DFT results

[r2SCAN] BaLa₄Si₃O₁₃ (No. 174): calculated energy band gap = 4.83 eV
[r2SCAN+U, with HSE06's ε∞] maricite-type sodium iron phosphate: max. Gamma-point phonon frequency (incl. LO/TO splitting) = 1150 cm^-1, dielectric factor 1/ε∞ − 1/ε0 in the Fröhlich coupling = 0.254
[r2SCAN] AgHg₂AlTe₄ (No. 82): G-modulus = 15 GPa, modulus of elasticity in tension = 41 GPa
[r2SCAN] Li₃Zn (No. 221): average volume per atom = 16.6 Å^3/atom
[r2SCAN] TmFe₄Si₂(120) surface (No. 58): surface energy γ = 1.98 J m⁻²
[r2SCAN+rVV10] LiCuIn₂Te₄ (No. 121), element: Cu: frequency of the softest of the zone-centre optic and cell-doubling modes from r2SCAN with van der Waals interactions = 31 cm^-1
[r2SCAN+U] Cu₂MnSnO₄(111̄) surface (No. 10): ionization potential = 4.85 eV
[r2SCAN+rVV10] InNb₃Te₂I₆(101̄2) surface (No. 156): surface energy γ = 0.23 J m⁻²
[r2SCAN+rVV10] CdZn3Se4 (C2), (102) surface: ionization potential = 5.96 eV
[r2SCAN] Ge₂As₂S₇ (No. 32): calculated min. direct gap = 2.75 eV
[Boltzmann equation in r2SCAN] Ba₃Ru₂O₁₀ (No. 8): proportion of the phonon thermal conductivity due to interband tunnelling at 300 K in r2SCAN = 38 %, mean relative phonon linewidth at 300 K (r2SCAN) = 3.6 %
[r2SCAN+D4] LiP (lithium monophosphide) (No. 154): calculated energy band gap = 0.26 eV